Computed values

Q: What does DFT-PBEsol give for Ni9Al2Ge (P4/mmm) (+2.25% (100) biaxial strain, out-of-plane dimension fixed)?
A: The magnetic moment is 0.1 μB per atom.

Task: estimate the vdW-DF-C09 result for K6MnO4 (P63mc) (spins ferromagnetic).
Answer: magnetic moment 0.5 μB per atom

Task: estimate the DFT-PBE result for Bi2TiFeO6 (Amm2) (under biaxial strain of -1.5% in the (001) plane).
Answer: magnetic moment 0.4 μB per atom

Q: What does DFT-PBEsol give for La2NiVO6 (P4/mmm) (remark: doubtful)?
A: The magnetic moment is 0.2 μB per atom.

Task: estimate the DFT (LDA) result for a sheet of CoVS2Br2 (+0.75% biaxial strain in its plane).
Answer: magnetic moment 0.3 μB per atom

Q: What does DFT-r2SCAN give for Ti2CrN3 (C2/m) (strained +4.5% in shear between [010] and [001])?
A: The magnetic moment is 0.2 μB per atom.

Task: estimate the DFT-PBEsol result for W2CrO9 (P4/mmm) (keeping the W2MoO9 lattice).
Answer: magnetic moment 0.0 μB per atom

Task: estimate the LAK result for CrGaF5 (Immm).
Answer: magnetic moment 0.6 μB per atom

Task: estimate the DFT-PBE result for MnFeO3 (R3c) (at 3 GPa).
Answer: magnetic moment 1.5 μB per atom

Task: estimate the DFT-r2SCAN result for Pb2MnSn2O8 (P21/m).
Answer: magnetic moment 0.0 μB per atom

Task: estimate the DFT-r2SCAN result for Ag5FeSi2O8 (C2).
Answer: magnetic moment 0.3 μB per atom

Task: estimate the LAK result for Ca2CoAg (P4/mmm).
Answer: magnetic moment 0.1 μB per atom